DFT results

1. cubic intermetallic RhAl (space group Pm-3m, cubic), helium hopping between interstitial positions, highest saddle point along the three-dimensional migration path, He adjacent to 2 Al and 2 Rh: DFT (r2SCAN) net Bader charge of helium -0.19 e, V_Bader(He) 3.9 Å³
2. tetragonal intermetallic Ru2Al3 (space group I4/mmm, tetragonal), interstitial helium atom (He_i), lowest-energy site, He coordinated by 2 Ru: DFT (r2SCAN) net Bader charge of helium -0.15 e, V_Bader(He) 3.9 Å³
3. As2Se3 glass, one He atom, energetically preferred site in one glass model, centered 3.1 Å from the nearest atom of the unperturbed network, closest approach He–As at 3.20 Å, guest at rest: r2SCAN+rVV10 (remark: a learned potential made the glass) helium partial charge from Bader analysis -0.02 e, maximum atomic displacement of the glass 0.26 angstrom, energy cost of deforming the glass 0.01 eV
4. cubic intermetallic Ni3Al (space group Pm-3m, cubic), He trapped at a vacancy of Al, nearest neighbors of He: 12 Ni: DFT (r2SCAN) (remark: run without spin, though r2SCAN would give the crystal moments) net Bader charge of helium -0.09 e, V_Bader(He) 5.1 Å³